Simulation summary

Within r²SCAN+rVV10, AgTe₃ (Im-3m) is found to have a formation energy from the elements of -0.02 eV/atom.
CuAl₂Cr₃Se₈ (R3m) was studied in DFT-r2SCAN, where its formation energy from the elements equals -0.86 eV/atom.
Cs₂AgNbSe₄ (Fddd) was studied in r²SCAN+rVV10, where its formation energy from the elements equals -1.12 eV/atom.
Sr₂FeCrAsO₃ (P4/nmm) was studied in DFT-r2SCAN, where its formation energy from the elements equals -2.15 eV/atom.